Computed values

Within LAK on r2SCAN geometries, an O atom (bonded to 2 In and 2 Ga; 3.59 Å from the defect) at interstitial H (charge -1; as a hydroxyl; nearest metals Ga at 2.5 Å, In at 2.6 Å, Zn at 2.8 Å, Zn at 2.9 Å and In at 3.1 Å) in InGaZnO$_4$ in the amorphous state (remark: such values missed their lab check; a learned potential made the glass; it may ionize in a larger cell; metals trap two of the electrons, and in HSE06 such forms are almost never as stable as charge +1) is found to have a quadrupole coupling C_Q of ¹⁷O of 2.47 MHz.
The H interstitial adjacent to a substitutional Au impurity ($\mathrm{H_{i}}$–$\mathrm{Au_{Si}}$) in Si (silicon) (charge +1, spin 1/2, about C1 symmetry, nucleus: Au with 1 H at 1.73 Å and 4 Si at 2.36 to 2.60 Å, part of the defect, 2.49 Å from the atom with the most spin) was studied in r2SCAN on HSE06 geometries, where its net spin on the atom (in its Voronoi cell) equals 0.139 electrons.